Calculated properties

NiGaSb (space group R-3m, rhombohedral) | DFT-PBEsol | electronic DOS in a window of about ±0.2 eV centered on the Fermi energy: 0.420 states/eV per atom | Hill-averaged shear modulus GH: 30.08 GPa | Hill-averaged Young's modulus: 82.35 GPa | elastic constant C11: 147.6 GPa | elastic constant C12: 87.38 GPa | elastic constant C13: 86.85 GPa
Cu₂HgSiSTe₂Se (space group Cm, monoclinic) | DFT (r2SCAN) | me*: 0.16 m_0
C4N6 (space group Cmce), at 6 GPa | rVV10 (remark: without LO-TO splitting) | maximum zone-center phonon frequency (no LO-TO splitting): 2292 1/cm
Sc₄SnN₂S (space group P-6m2, hexagonal) | HSEsol | computed band gap Eg: 0.00 eV
Be2C3 (space group Pnnm), +1.2% uniaxial strain along [010] | DFT (r2SCAN) | lowest Γ-point phonon frequency excluding acoustic modes (imaginary reported as negative): 264.2 1/cm | average ε∞: 6.872 | n∞ (orientational average): 2.622
BaLaPd₂P₂ (space group P-3m1, trigonal), pressure: 6 GPa | DFT-PBEsol | electronic DOS in a window of about ±0.2 eV centered on the Fermi energy: 0.267 states/eV per atom
AgSbAsF₁₂ (space group P1, triclinic) | r2SCAN+D3(BJ) (remark: doubtful: two programs disagree under rVV10) | unit-cell parameter a: 5.066 angstrom
IrRhPt10 (space group I4/mmm), +3% biaxial strain in the (001) plane, other dimensions held | DFT-PBEsol (remark: without LO-TO splitting) | maximum zone-center phonon frequency (no LO-TO splitting): 184 1/cm
Y₂RuP (space group Amm2, orthorhombic) | HSEsol | electronic DOS in a window of about ±0.2 eV centered on the Fermi energy: 0.411 states/eV per atom | mean magnitude of the group velocity on the Fermi surface: 4.164 10⁵ m/s
CuSbTe (space group Pmn2₁, orthorhombic) | hybrid DFT (HSE06) | electronic DOS in a window of about ±0.2 eV centered on the Fermi energy: 0.345 states/eV per atom
ordered MgBr₀.₅I₁.₅ (space group Pm, monoclinic) | r2SCAN+D3(BJ) (remark: without LO-TO splitting) | maximum zone-center phonon frequency (no LO-TO splitting): 273 1/cm
Mn₂NiAl₃ (space group P4/mmm, tetragonal) | DFT (LDA) | electronic DOS in a window of about ±0.2 eV centered on the Fermi energy: 0.508 states/eV per atom | spin polarization P close to the Fermi level: -35.16 % | largest atomic spin magnetic moment: 1.993 μB
ordered K₁.₅Na₀.₅S₂O₅ (space group Pm, monoclinic) | DFT (r2SCAN) | computed band gap Eg: 3.70 eV
In₃Al₃P₅Sb (space group Cm, monoclinic) | DFT-PBEsol | heat of formation: -0.29 eV atom⁻¹
AgCuFe₂O₄ (space group P-6m2, hexagonal) | DFT-PBEsol (remark: doubtful) | elastic constant C33: 332.7 GPa
K2AcYSe4 (space group P2/m) | MACE-MPA-0 (machine-learned potential) | lowest Γ-point phonon frequency excluding acoustic modes (imaginary reported as negative): 55.62 1/cm
ScBi₃Se₄Te₂ (space group Cm, monoclinic) | PET-OMAD-S+D3(BJ) (machine-learned potential) | heat of formation: -0.60 eV atom⁻¹
Mg₂Pb₂SnS₅ (space group R3m, rhombohedral), pressure: 3 GPa | DFT-PBEsol (remark: doubtful: the gap is so narrow that the bands may be crossed or inverted) | computed minimum direct band gap: 0.558 eV
Li4Ag4Se3S (space group Cm) | DFT (r2SCAN) | average bond length from S to its 7 closest atoms: 2.514 angstrom | average bond length from Se to its 7 closest atoms: 2.614 angstrom
Au₄Ca₄BiSb₃ (space group P-43m, cubic) | DFT (r2SCAN) | cell volume per atom: 26.2 Å3/atom
Si₅C (space group Imm2, orthorhombic), pressure: 1.5 GPa | DFT-PBEsol | electronic DOS in a window of about ±0.2 eV centered on the Fermi energy: 0.086 states/eV per atom | free-carrier plasma energy averaged over all directions: 1.790 eV | (ρλ)_avg over directions: 76.45 10⁻¹⁶ Ω m²
NaSrHgBi (space group F-43m, cubic) | DFT (r2SCAN) | cell volume per atom: 30.8 Å3/atom
TaMoGa (space group I4mm, tetragonal) | vdW-DF3-opt2 | electronic DOS in a window of about ±0.2 eV centered on the Fermi energy: 0.364 states/eV per atom | mean magnitude of the group velocity on the Fermi surface: 3.642 10⁵ m/s
TaPd2P2 (space group P-3m1), on the lattice of ZrPd2P2 | AM05 | electronic DOS in a window of about ±0.2 eV centered on the Fermi energy: 0.514 states/eV per atom
W₄C₃ (space group I4/mmm, tetragonal) | DFT-PBEsol | heat of formation: 0.05 eV atom⁻¹
Mo₂Pd₅Ir (space group Amm2, orthorhombic), shear strain of +3.38% between the [100] and [001] directions | DFT (r2SCAN) (remark: without LO-TO splitting) | maximum zone-center phonon frequency (no LO-TO splitting): 231 1/cm
ordered Mg₀.₂₅Cd₀.₇₅S₀.₅Se₀.₅ (space group R3m, rhombohedral), +1% (0001) biaxial strain | PET-OMat-S (machine-learned potential) | lowest Γ-point phonon frequency excluding acoustic modes (imaginary reported as negative): 29.15 1/cm
ordered NaTaSe₀.₅S₁.₅ (space group P3m1, trigonal) | DFT (r2SCAN) | me*: 0.52 m_0
wurtzite ZnTe, +1.5% (10-10) biaxial strain | DFT (r2SCAN) | elastic strain energy: 3.779 meV atom⁻¹ | mean in-plane normal stress in the tension-positive convention: 1.390 GPa
NbNiIrPt (space group Pmmm, orthorhombic) | MS-B86bl | electronic DOS in a window of about ±0.2 eV centered on the Fermi energy: 0.374 states/eV per atom | mean magnitude of the group velocity on the Fermi surface: 3.547 10⁵ m/s
ZnAl₂Se₄ (space group I-4, tetragonal) | hybrid DFT (HSE06) (remark: doubtful: it includes the strain energy of another functional's geometry) | ΔE relative to P-42m: -10.64 meV atom⁻¹
CaMgCu (space group P4/nmm, tetragonal) | DFT-PBEsol | elastic constant C33: 62.42 GPa | elastic constant C44: 21.51 GPa | free-carrier plasma energy averaged over all directions: 5.554 eV | Drude ħω_p (ab-plane component): 6.033 eV | free-carrier plasma energy in the c direction: 4.442 eV | (ρλ)_avg over directions: 11.27 10⁻¹⁶ Ω m²